First-principles data

## (101) face of α-cristobalite (SiO2) bearing 4.9 single silanols (≡Si–OH) per square nanometre, reaction O-SiHMe2* + NH3 → O-SiMe2(NH2)* + H2 (co-reactant's ligand exchange; following O-H* + SiH2Me2 → O-SiHMe2* + H2; the grafted Si is bonded to one O of the surface), 1.63 nm² supercell
r²SCAN+rVV10 results
length of the newly formed Si–N bond in the product: 1.75 Å
length of the newly formed H–O bond in the product: 1.01 Å